Computed values

r2SCAN predicts that substitutional Ru on the Sc site at the Σ5 (210)[001] symmetric tilt grain boundary in L1₂-ordered Al3Sc (one solute per 1.12 nm² of boundary area) (remark: not checked against measurements) has an E_seg at the most stable segregation site, relative to a substitutional site in bulk Al3Sc (negative if bound) of -0.73 eV.